First-principles data

AlSiCN [P3m1] by DFT-PBEsol => shear modulus (Hill average) 142.8 GPa, Young's modulus (Hill average) 349.0 GPa, elastic constant C11 440.1 GPa, elastic constant C12 121.4 GPa, elastic constant C13 84.14 GPa, elastic constant C33 429.1 GPa